First-principles data

When W2NiAl3 (space group R-3m) is calculated with DFT-HSE06, the V/N is 13.6 Å³/atom.

We ran DFT (LDA) on hexagonal Cd₂PbS₃ (space group P6₃mc, No. 186) (remark: doubtful: it includes the strain energy of another functional's geometry) and found that its heat of formation is -0.53 eV/atom.

We ran DFT-r2SCAN on monoclinic Cu₂ZnSnSeTe₃ (space group Cm, No. 8) (biaxial ε∥ = +2%, (001) plane) and found that its lowest zone-center optical phonon frequency (negative if imaginary) is 54.20 cm^-1.

We ran DFT-r2SCAN on hexagonal AgCuAl₂O₄ (space group P-6m2, No. 187) (biaxial ε∥ = -3.6%, (0001) plane) and found that its (0001) out-of-plane strain is 0.998 %.

We ran PBEsol+D3 on monoclinic K₂HOCl (space group P2₁/m, No. 11) (remark: doubtful) and found that its directional harmonic mean hole mass ⟨1/mh*⟩⁻¹ is 2.815 m0.

When Cs2SrSnCl6 (space group Fm-3m) is calculated with PET-MAD-S 1.6 (machine-learned potential), the V/N is 35.6 Å³/atom.

We ran BEEF-vdW on orthorhombic TaCoNi₂ (space group Fmmm, No. 69) and found that its density of states within about 0.4 eV of the Fermi energy is 1.152 states/eV per atom.

We ran DFT-r2SCAN on tetragonal TiRuRh₂ (space group P4/mmm, No. 123) and found that its density of states within about 0.2 eV of the Fermi energy is 1.025 states/eV per atom, its Fermi-surface average of vF is 4.067 10⁵ m/s, its Drude ħω_p (rms average over x, y and z) is 6.602 eV, its free-carrier plasma energy in the ab plane is 6.407 eV, its Drude plasma frequency for light polarized along c is 6.976 eV and its ρ0λ averaged over transport directions is 5.896 10⁻¹⁶ Ω m².